Simulation summary

A C atom (in C13H17Hf; bonded to 3 C and Hf; one of 2 alike) of the adsorbed product of the step O-H* + Hf(MeCp)2Me(OMe) → O-Hf(MeCp)2Me* + MeOH on (101) face of alpha-cristobalite SiO2 carrying 4.9 hydroxyls per square nanometre as single silanols (adsorbed at a surface density of 0.61 × 10¹⁴ per cm²) was studied in r2SCAN on r2SCAN+rVV10 geometries (remark: the product may have lower forms), where its Bader charge of C (ground state) equals -0.11 e, its Bader charge of C (with the core hole, counting its charge) equals -1.27 e and its adsorbate's gain of Bader electrons with the core hole (which overstates the charge transfer) equals 0.08.